clean (110) facet of rutile-structured GeO2, reaction Ge* + 4 Hacac(g) → Ge vacancy holding 4 H + Ge(acac)4(g) at a top Ge atom (originally bonded to 5 O), 1.43 nm² surface cell | RPBE//r2SCAN+rVV10 (remark: r2SCAN+rVV10 missed its lab check on which materials etch; sensitive to the slab's thickness) | overall reaction energy per removed atom 0.88 eV
CuCl surface with (110) orientation, reaction Cu* + Cl* + NMe3(g) → Cu vacancy + CuCl(NMe3)(g) at a top Cu atom (originally bonded to 3 Cl), 1.60 nm² surface cell | r2SCAN+rVV10 (remark: not checked against measurements; the whole slab distorted, so it may not be the real surface) | overall reaction energy per removed atom 0.87 eV
clean (111) surface of bixbyite Sc2O3, reaction Sc* + 3 CH3COOH(g) → Sc vacancy holding 3 H + Sc(CH3COO)3(g) at a top Sc atom (originally bonded to 5 O), 1.67 nm² surface cell | HSE06-D3(BJ)//r2SCAN+rVV10 (remark: r2SCAN+rVV10 missed its lab check on which materials etch) | overall reaction energy per removed atom -0.52 eV
GaF3 (01-12) facet at its site of sixfold coordination, reaction Ga* + 3 F* + Ga(NMe2)3(g) → Ga vacancy + GaF2(NMe2)(g) + GaF(NMe2)2(g) at a top Ga atom (originally bonded to 6 F), 2.01 nm² surface cell | HSE06-D3(BJ)//r2SCAN+rVV10 (remark: r2SCAN+rVV10 missed its lab check on which materials etch) | overall reaction energy per removed atom 3.62 eV
SnF4 surface with (001) orientation, reaction Sn* + 4 F* + CH3SH(g) → Sn vacancy + SnF3(SCH3)(g) + HF(g) at a top Sn atom (originally bonded to 6 F), 1.65 nm² surface cell | r2SCAN+rVV10 (remark: this method missed its lab check on which materials etch) | overall reaction energy per removed atom 4.22 eV
ScF3 (100) facet at its site of sixfold coordination, reaction Sc* + 3 F* + TMEDA(g) → Sc vacancy + ScF3(TMEDA)(g) (TMEDA = tetramethylethylenediamine) at a top Sc atom (originally bonded to 6 F), 1.62 nm² surface cell | RPBE//r2SCAN+rVV10 (remark: not checked against measurements; includes a rearrangement of the surface; the vacancy's form may be peculiar to r2SCAN+rVV10) | overall reaction energy per removed atom 2.70 eV
(01-12) surface of α-AlF3 at its hexacoordinate site, reaction Al* + 3 F* + 3 SiCl4(g) → Al vacancy + AlCl3(g) + 3 SiFCl3(g) at a top Al atom (originally bonded to 6 F), 1.92 nm² surface cell | rev-vdW-DF2//r2SCAN+rVV10 (remark: r2SCAN+rVV10 missed its lab check on which materials etch) | overall reaction energy per removed atom 4.10 eV
bulk Y2O3 (Ia-3), etch reaction 1/2 Y2O3(s) + 3 HCl(g) + 2 PMe3(g) → YCl3(PMe3)2(g) + 1.5 H2O(g) | rev-vdW-DF2//r2SCAN+rVV10 (remark: only r2SCAN+rVV10 has a lab check's verdict) | overall reaction energy per removed atom -1.26 eV
HfF4 in its bulk form (C2/c), etch reaction HfF4(s) + 2 NH3(g) → HfF2(NH2)2(g) + 2 HF(g) | rev-vdW-DF2//r2SCAN+rVV10 (remark: only r2SCAN+rVV10 has a lab check's verdict) | overall reaction energy per removed atom 4.30 eV
HfF4 surface with (-111) orientation, reaction Hf* + 4 F* + Al(CH3)3(g) → Hf vacancy + HfF3(CH3)(g) + AlF(CH3)2(g) at a top Hf atom (originally bonded to 6 F), 1.78 nm² surface cell | ωB97M-V//r2SCAN+rVV10 (remark: r2SCAN+rVV10 missed its lab check on which materials etch) | overall reaction energy per removed atom 3.04 eV
bare Cu2O(111), reaction Cu* + HCl(g) + 2 pyridine(g) → Cu vacancy holding 1 H + CuCl(py)2(g) (py = pyridine) at a top Cu atom (originally bonded to 1 O), 1.24 nm² cell | r2SCAN+rVV10 (remark: not checked against measurements; its electronic state is in doubt) | overall reaction energy per removed atom -1.07 eV
pristine NiO(100) surface, reaction Ni* + 2 HCl(g) + 2 NH3(g) → Ni vacancy holding 2 H + NiCl2(NH3)2(g) at a top Ni atom (originally bonded to 5 O), 1.38 nm² surface cell | ωB97M-V//r2SCAN+rVV10 (remark: not checked against measurements; another spin state is close in energy) | overall reaction energy per removed atom -1.46 eV